gaseous GaH2(NHMe)⁺, doublet, cation of: dihydrido(methylamido)gallium
functional: ωB97X-D3(BJ)
Ga-H distance (center to ligand): 1.534 Å
Ga-N distance: 2.029 Å
H-Ga-H angle: 146 degrees
smallest H-Ga-N angle: 106 degrees
largest H-Ga-N angle: 108 degrees

gaseous GaH2(NH2)⁻, doublet, anion of: amidodihydridogallium
functional: ωB97X-D3(BJ)
remark: the ion is at best metastable
Ga-H distance (center to ligand): 1.618 Å
Ga-N distance: 1.940 Å
H-Ga-H angle: 114 degrees
H-Ga-N angle: 109 degrees

gaseous GaH(NMe2)2
functional: PBE0-D3(BJ)
Ga-H distance (centre to ligand): 1.542 Å
Ga-N distance (centre to ligand): 1.815 Å
intrinsic atomic orbital charge on the central Ga: 0.75 e
Bader charge on the central Ga: 1.47 e

gaseous GaHMe2, name: hydridodimethylgallium
functional: ωB97X-D3(BJ)
Ga-H distance (center to ligand): 1.576 Å
Ga-C distance (center to ligand): 1.970 Å
C-Ga-C angle: 120 degrees
smallest C-Ga-H angle: 119 degrees
largest C-Ga-H angle: 121 degrees